Q: What does PBE0-1/3 give for Mg5HgO6 (P-6m2, No. 187)?
A: The imaginary part of the refractive index at 589 nm is 0.000, the refractive index n (λ = 193 nm) is 1.753 and the imaginary part of the refractive index at 193 nm is 0.196.

Task: estimate the rVV10 result for SnCdSe2 (Pmmn, No. 59) (at the lattice parameters of SnZnSe2) (remark: doubtful).
Answer: imaginary part of the refractive index at 589 nm 2.713